Simulation summary

r2SCAN+rVV10 gives a shorted capacitor of tetragonal (P4mm) BaTiO3 (001) between O-ended IrO2(110) electrodes (11 cation planes thick, ending in TiO2, rutile IrO2 strained to fit the film, abrupt single-domain model, polarity named as it started, at the interface that the polarization points away from) (remark: not checked against measurements; the film didn't stay uniform, so its phase and any polarization are only the starting ones) an areal number density of film Ti to electrode O contacts of 5.1 per nm², a minimum distance between Ti in the film and O in the electrode of 1.88 angstrom, an average length of interfacial contacts between Ti atoms of the film and O atoms of the electrode of 2.06 angstrom, an areal number density of film O to electrode Ir contacts of 5.1 per nm², a minimum distance between O in the film and Ir in the electrode of 1.98 angstrom and an average length of interfacial contacts between O atoms of the film and Ir atoms of the electrode of 2.00 angstrom.